Calculated properties

HSE predicts that CsNaH2 (P3_121) has a calculated VBM–CBM gap of 4.14 eV. GGA-PBEsol predicts that CsAgF5 (P2_1) has a magnetization M of 0.00 μB/atom. r2SCAN+U gives rubidium ferrite (Pna2_1) a calculated smallest direct band-gap energy Eg,dir of 3.69 eV. r2SCAN+rVV10 gives NbTe2I2 (P-1) an atomic volume of 33.5 A^3/atom. r²SCAN gives EuCuSb (P63/mmc) a shear modulus μ of 37.4 GPa and a Young's modulus of 92 GPa. r²SCAN gives LiYbSn (P6_3/mmc) a mass density of 6.97 g/cm^3, a signed distance to the hull of all other phases (positive above) of 42 meV/atom, an E_coh of 2.91 eV per atom and an electronic density of states at the Fermi level N(EF) of 1.14 per eV per atom. r²SCAN predicts that DyPtGe2 (Immm) has a formation energy from the elements of -0.94 eV per atom. r²SCAN gives FePdF5 (P-1) a formation energy from the elements of -2.07 eV per atom.